{"compound": "FePd3", "space_group": "R-3m", "system": "(11-20) face, 8.2-Å-thick slab", "method": "DFT (LDA)", "magnetic moment per atom [μB/atom]": 0.98}
{"compound": "CrTaC2", "space_group": "P4/mmm", "system": "(110) surface, 10.8 Å film", "method": "r²SCAN+SOC", "magnetic moment per atom [μB/atom]": 0.60}
{"compound": "Cr4AlTe8", "space_group": "F-43m", "system": "(001) face, 11.1-Å-thick slab", "method": "DFT-HSE06", "magnetic moment per atom [μB/atom]": 0.86}
{"compound": "Hf3ZrMn2GaSb2", "space_group": "Amm2", "method": "DFT-HSE06", "remark": "not the ground state", "magnetic moment per atom [μB/atom]": 0.78}
{"compound": "Cr2GaN", "space_group": "R3m", "system": "(11-20) face, 8.5-Å-thick slab", "method": "DFT-PBEsol", "remark": "doubtful", "magnetic moment per atom [μB/atom]": 0.34}
{"compound": "Rh3Sn4", "system": "(100)-oriented slab, thickness ≈ 12 Å, Co substituted for the outermost Rh", "method": "DFT-HSE06", "magnetic moment per atom [μB/atom]": 0.25}
{"compound": "RhNi4", "space_group": "I4/mmm", "system": "(001) face, 8.7-Å-thick slab", "method": "r²SCAN+rVV10", "magnetic moment per atom [μB/atom]": 0.80}
{"compound": "Hf5Mn4Ga", "space_group": "P4/mmm", "system": "(110) face, 4.5-Å-thick slab", "method": "HISS", "magnetic moment per atom [μB/atom]": 1.08}
{"compound": "B19 TiAu martensite", "method": "HISS", "magnetic moment per atom [μB/atom]": 0.70}
{"compound": "PuCl3", "space_group": "P6_3/m", "system": "(0001) face, 4.2-Å-thick slab", "method": "DFT-r2SCAN", "magnetic moment per atom [μB/atom]": 1.25}
{"compound": "Rh4NiSi2", "space_group": "R-3m", "system": "(10-11) face, 10.3-Å-thick slab", "method": "DFT-r2SCAN", "magnetic moment per atom [μB/atom]": 0.25}
{"compound": "Cu3CoSe4", "space_group": "P-43m", "method": "DFT-PBEsol", "remark": "doubtful", "magnetic moment per atom [μB/atom]": 0.22}
{"compound": "FeN4", "space_group": "P-1", "system": "(110) face, 3.6-Å-thick slab", "method": "MVS", "magnetic moment per atom [μB/atom]": 0.40}
{"compound": "BaY3Ru", "system": "(001)-oriented slab, approximately 13 Å thick, indexed in the ordered unit cell, with Sr on the outermost Ba sites", "method": "DFT-HSE06", "magnetic moment per atom [μB/atom]": 0.12}
{"compound": "TaCo3", "space_group": "I4/mmm", "system": "(100) face, 7.2-Å-thick slab", "method": "DFT-r2SCAN", "magnetic moment per atom [μB/atom]": 0.81}
{"compound": "Mn2IrAl", "space_group": "F-43m", "method": "DFT-PBEsol", "remark": "doubtful", "magnetic moment per atom [μB/atom]": 0.50}
{"compound": "NiCu5", "space_group": "P-3m1", "system": "(10-10) face, 6.5-Å-thick slab", "method": "r²SCAN+rVV10", "magnetic moment per atom [μB/atom]": 0.09}
{"compound": "LiNd2O3H", "space_group": "Immm", "system": "(010) surface, 5.5 Å film", "method": "DFT-PBEsol", "magnetic moment per atom [μB/atom]": 0.86}
{"compound": "Co4PtNi4", "space_group": "I4/mmm", "system": "(110) face, 5.3-Å-thick slab", "method": "DFT-r2SCAN", "magnetic moment per atom [μB/atom]": 1.30}
{"compound": "LaNiO3", "space_group": "C2/c", "system": "(010) face, 10.9-Å-thick slab", "method": "DFT-r2SCAN", "magnetic moment per atom [μB/atom]": 0.20}
{"compound": "MnGeCl4", "space_group": "C2/m", "system": "two-dimensional (2D) nanosheet, 2 monolayers", "method": "MS0", "magnetic moment per atom [μB/atom]": 0.83}
{"compound": "ScFeIrRh", "space_group": "F-43m", "method": "BEEF-vdW", "magnetic moment per atom [μB/atom]": 1.10}
{"compound": "Co2AgAl", "space_group": "P-6m2", "system": "(11-20) surface, 4.0 Å film", "method": "HISS", "magnetic moment per atom [μB/atom]": 0.99}
{"compound": "CoCrP2", "space_group": "Pmc2_1", "system": "(010) face, 11.5-Å-thick slab", "method": "r²SCAN+rVV10", "magnetic moment per atom [μB/atom]": 0.50}